DFT results

DD-RSH-CAM gives a tin atom occupying a zinc lattice site in ordered ZnSe$_{0.25}$S$_{0.75}$ (P$\bar{4}$3m) (ordered alloy) a distance from the Sn atom to its nearest neighbour, S (charge +2) of 2.40 Å, a displacement of the Sn atom from the lattice site (charge +2) of 0.05 Å, a distance from the Sn atom to its nearest neighbour, S (charge +1) of 2.56 Å, a displacement of the Sn atom from the lattice site (charge +1) of 0.14 Å, a distance from the Sn atom to its nearest neighbour, S (charge 0) of 2.64 Å and a displacement of the Sn atom from the lattice site (charge 0) of 0.59 Å.